Simulation summary

Calculations on Ta7MoSi4 [Immm] (close pair) with HSE12s yield an average DOS within approximately ±0.4 eV of the Fermi level of 0.476 states/eV per atom.

With LDA, we obtain for Ca3CrN3 [#63] an average DOS within approximately ±0.4 eV of the Fermi level of 0.438 states/eV per atom, a spin polarisation of the electronic states near the Fermi level of 23.00 % and a max. atomic spin moment m_s of 0.637 μ_B.

Calculations on Ni9ZnGa2 [#123] with PBEsol yield an average DOS within approximately ±0.4 eV of the Fermi level of 1.097 states/eV per atom, a spin polarisation of the electronic states near the Fermi level of -28.72 % and a max. atomic spin moment m_s of 0.378 μ_B.

Calculations on the Ru_{Ir} defect in CaIrPtSi2 [#67] (1 in 6) with HISS yield an average DOS within approximately ±0.4 eV of the Fermi level of 0.287 states/eV per atom.

With HSE06, we obtain for the V_{Nb}^{0} defect (site 1 of 2) in Nb4GeSe8 [#2] (26-atom cell) an average DOS within approximately ±0.4 eV of the Fermi level of 0.238 states/eV per atom.

With AM05, we obtain for the Ru_{Rh} defect in Rh2Cu2Zn3 [#166] (12.5% Ru) an average DOS within approximately ±0.4 eV of the Fermi level of 0.558 states/eV per atom.

Calculations on SrPdP [#194] with vdW-DF3-opt1 (remark: doubtful) yield an average DOS within approximately ±0.4 eV of the Fermi level of 0.553 states/eV per atom.

With LDA, we obtain for Fe3PtB4 [#44] an average DOS within approximately ±0.4 eV of the Fermi level of 0.673 states/eV per atom, a spin polarisation of the electronic states near the Fermi level of -55.75 % and a max. atomic spin moment m_s of 1.242 μ_B.

With r²SCAN+SOC, we obtain for Nb substituting for Ta in TaVMo6 [P4/mmm] (1 in 4) an average DOS within approximately ±0.4 eV of the Fermi level of 0.501 states/eV per atom.

With HSE06, we obtain for the Te_{Ti}^{0} defect in ordered Zr0.5Ti0.5AsTe [#44] (30-atom cell) an average DOS within approximately ±0.4 eV of the Fermi level of 0.210 states/eV per atom.

Calculations on the S_{O} defect (4-fold site) in La2ScPdO6 [#12] (1 in 18) with r2SCAN yield an average DOS within approximately ±0.4 eV of the Fermi level of 0.253 states/eV per atom.

Calculations on Ti2NbIn [#225] with r2SCAN yield an average DOS within approximately ±0.4 eV of the Fermi level of 0.912 states/eV per atom.

With BLYP, we obtain for BaIr2In9 [#191] an average DOS within approximately ±0.4 eV of the Fermi level of 0.280 states/eV per atom.

With optB88-vdW, we obtain for the Li_{Ni} defect (site 3 of 5) in CoPd2Ni5 [#160] (20% Li) an average DOS within approximately ±0.4 eV of the Fermi level of 1.334 states/eV per atom, a spin polarisation of the electronic states near the Fermi level of -55.62 %, a net spin magnetization integrated over the cell of 4.379 μ_B and a max. atomic spin moment m_s of 1.680 μ_B.

With r2SCAN, we obtain for the Sc_{Nb} defect in Nb3Te4 [#176] (5.56% Sc) an average DOS within approximately ±0.4 eV of the Fermi level of 0.393 states/eV per atom.

With HSE06, we obtain for the V_{Y}^{0} defect in CaYPd6 [#187] (48-atom cell) an average DOS within approximately ±0.4 eV of the Fermi level of 0.402 states/eV per atom.